| Formula | Space group | System | expt. | Method | Remark | Electron affinity [eV] |
|---|---|---|---|---|---|---|
| (100) MgZn4Se4Te surface | Imm2, orthorhombic | t_film = 8.2 Å | - | r2SCAN+D4 | - | 3.56 |
| Ga6Se5S | - | sheet | - | HSE06 hybrid DFT | doubtful | 3.37 |
| K2CuO2 | - | (110) thin film, slab thickness of about 11 Å, surface indexed in the ordered cell | - | r2SCAN meta-GGA | - | 3.52 |
| (0001) corundum-type In2O3 surface | R-3c, rhombohedral | t_film = 9.7 Å | In2O3 (Ia-3): electron affinity = 4.45 eV | HSE06 hybrid DFT | - | 4.21 |
| (11-20) Mg2Pb3S3Se2 surface | R3m, rhombohedral | t_film = 6.0 Å | - | AM05 | - | 3.98 |
| (11-20) YScCSe surface | R3m, rhombohedral | t_film = 8.9 Å | - | r2SCAN meta-GGA | - | 3.08 |
| In3GaSe3S | Pmc21 | sheet, 1 layer | - | HSE06+D3 | doubtful | 4.12 |
| (010) ordered AlAs0.6Sb0.4 surface | Cm, monoclinic | t_film = 4.2 Å | - | HSE06 hybrid DFT | - | 3.51 |
| (100) Ge3Si2C surface | I-4m2, tetragonal | 7.4 Å film with H-terminated surfaces | - | r2SCAN+D3(BJ) | - | 3.58 |
| (100) ordered In0.75Ga0.25P surface | I-42m, tetragonal | t_film = 14.4 Å | - | DFT-LDA | - | 4.34 |
| SrYAuSe3 | - | (010) film, about 8 Å thick (on the ordered crystal's own axes), with Te for the outermost Se | - | r2SCAN meta-GGA | - | 3.89 |
| In4NP3 | - | (11-20) thin film, thickness ≈ 10 Å | - | r2SCAN meta-GGA | - | 4.47 |
| Ge2STe | Pmc21 | sheet, 1 layer | - | optB88-vdW | doubtful | 3.51 |
| Sr2P | R-3m | (11-20) surface, 8.8 Å film | - | r2SCAN meta-GGA | - | 2.42 |
| ZrSe2I2 | - | two-dimensional crystal | - | HSE06 hybrid DFT | - | 4.21 |
| HgTeCl | P-1 | sheet, 1 layer | - | rVV10 | - | 4.37 |